Calculated properties

Task: estimate the r2SCAN+rVV10 result for m-phase ZrO2 with P21/c symmetry (ε_xx = ε_yy = 0% referred to the polar phase's (111) plane, this phase's own lowest-energy orientation) (remark: the monoclinic phase is strongly distorted).
Answer: mean Born effective charge of Zr 5.35 e and mean Born effective charge of O -2.68 e

Q: What does r2SCAN+rVV10 give for P42/nmc-phase ZrO2 with 3.12% O-site vacancies left uncompensated (pseudomorphic to the polar phase's (001) plane biaxially strained by -2%, adopting its own minimum-energy orientation, Zr32O62 cell)?
A: The mean Born effective charge of Zr is 5.38 e and the mean Born effective charge of O is -2.78 e.